* reaction MeCpH* → (MeCp)* + H* on Ru(0001), MeCpH: 1-methylcyclopentadiene: RPBE//rev-vdW-DF2 (remark: not checked against measurements) reaction energy relative to isolated adsorbed species, without coadsorbate interactions -0.59 eV